DFT results

| Crystal | Space group | System | Theory | Remark | Result |
|---|---|---|---|---|---|
| gaseous Rh(thd)(CO)⁻ | - | anion of: carbonyl(2,2,6,6-tetramethyl-3,5-heptanedionato)rhodium | ωB97M-V//ωB97X-D3(BJ) | - | ground state multiplicity M 2 |
| bare RuAl(110) | - | N atom (in C4H11NSi; bonded to 2 C and Si, and to Al of the surface) of reacted SiH3(NEt2) (split into C4H11NSi (on Al and Ru) and 2 × H (on Ru)), coverage 1.00 per nm² | r²SCAN ΔSCF on r²SCAN+rVV10 geometries | its lab check passed, but had no case like this; other products may be lower | binding energy Eb of the nitrogen 1s level with respect to the Fermi energy after calibration to one experimental line 398.37 eV |
| 3C-SiC | #216 | Hf(C), charge state 0, optimized geometry with off-center Hf, similar to an interstitial-vacancy complex | HSE06 (partly with r²SCAN force constants) + T-matrix and Boltzmann transport | the same calculation in r2SCAN missed its lab check; may not be converged in the phonon mesh; rough, as it's largely extrapolated to long waves; from a small supercell, whose images affect the defect strongly | 300 K lattice thermal conductivity at a defect density of 1E21 cm-3 34.8 W/(m·K) |
| NH3 adsorbate on Ru/Si-terminated RuSi(110) in the CsCl structure | - | - | rev-vdW-DF2 | this method missed its lab check | Ead (negative = bound) -0.99 eV |